First-principles data

Formula & Symmetry & Functional & Remark & Mixing energy relative to Ca$_3$NBi and Mg$_3$NBi in the Pm$\bar{3}$m structure [meV atom⁻¹] \\
\hline
CaMg$_2$NBi & #123 & r²SCAN & doubtful: the cell and its end members may not have kept one structure & 24.38 \\
CaMg$_5$N$_2$Bi$_2$ & #139 & r²SCAN & doubtful: the cell and its end members may not have kept one structure & 13.45 \\